DFT results

* Y3Au5 in P-62m: DFT (PBEsol) elastic tensor component C33 130.9 GPa, elastic tensor component C44 37.98 GPa, polycrystalline Poisson's ratio ν (Hill average) 0.345, polycrystalline longitudinal elastic wave velocity vl 3.557 km/s, aggregate shear-wave velocity VS 1.730 km/s, Debye characteristic temperature from elastic data 208.3 K
* TiAl5 in C2/m, monoclinic: EAM (force field) volume 16.6 Å^3/atom
* ScTlIn2Cl6 in R3, rhombohedral, substitutional zinc on the thallium site, 1 in 4: DD-r2SCANH calculated HOMO-LUMO energy gap ΔEHL 2.162 eV, total magnetic moment per cell 1 μ_B, maximum local spin moment 0.224 μ_B
* LiMgH3 in R-3, rhombohedral, (11-20) surface, 9.9 Å film: rMGGAC electron affinity (EA) 1.80 eV
* V5Se2S2 in C2/m, monoclinic, neutral vanadium-site vacancy (next to 2 S, 2 Se and 8 V), 27-atom cell, from the pure elements: r2SCAN meta-GGA E_form 1.71 eV
* GaAl5 in P-6m2: r2SCAN meta-GGA calculated E_gap 0.00 eV
* ordered Cd0.5Hg0.5Te in Pm, monoclinic, neutral mercury-site vacancy (site 2 of 3), 24-atom cell: HSE06 hybrid DFT calculated largest spacing between adjacent energy levels near the Fermi level 0.867 eV, calculated HOMO-LUMO energy gap ΔEHL 0.000 eV
* In3Ga2P4Sb in P1, triclinic, neutral gallium-on-indium antisite (site 1 of 3), 40-atom cell: PBE0 calculated largest spacing between adjacent energy levels near the Fermi level 1.815 eV, calculated HOMO-LUMO energy gap ΔEHL 1.815 eV
* In3Ga2PAs4 in Cm, (010) surface, 8.3 Å film: DFT (PBEsol) ionization potential (IP) 5.01 eV
* Ge3Si11C2 in P1, B substituting for C (next to 4 Si), 1 in 4: DFT-LDA D(E) averaged from about 0.4 eV below to about 0.4 eV above EF 0.105 states/eV per atom
* marcasite iron disulfide, (100) surface, 8.8 Å film: r2SCAN meta-GGA E_surf 2.05 J/m^2
* InGaAl3Sb5 in Imm2, (010) surface, 8.8 Å film: PBEsol+D3(BJ) (remark: doubtful: it includes the strain energy of another functional's geometry) E_surf 0.80 J/m^2
* MgRh2In in Fm-3m, cubic, substitutional silver on the magnesium site, 25% Ag: BLYP D(E) averaged from about 0.4 eV below to about 0.4 eV above EF 0.531 states/eV per atom
* CoPd5 in R32, rhombohedral, substitutional iron on the cobalt site, 1 in 4: r2SCAN meta-GGA substitution energy -0.74 eV
* Hf2Zr3C2N3 in I4/mmm: DFT (PBEsol) D(E) averaged from about 0.2 eV below to about 0.2 eV above EF 0.249 states/eV per atom, modulus of rigidity (Hill average) 188.4 GPa, aggregate Young's modulus Y (VRH) 456.1 GPa, elastic tensor component C11 502.2 GPa, elastic tensor component C12 177.4 GPa, elastic tensor component C13 108.8 GPa
* In2Ga2AlAs5 in I-4m2: vdW-DF3-opt1 (remark: doubtful: the gap is so narrow that the bands may be crossed or inverted) calculated minimum direct band gap 0.072 eV